At the PET-OMat-S (machine-learned potential) level, NbWCN (#25) (remark: without LO-TO splitting) shows a highest optical phonon frequency at Γ of 663 cm-1.
According to GFN1-xTB (tight binding), 4H-silver (#194) (+1.2% (0001) biaxial strain) has an energy difference ΔE with respect to the unstrained lattice of 1.967 meV atom⁻¹ and a mean biaxial stress (tension positive) of 1.415 GPa.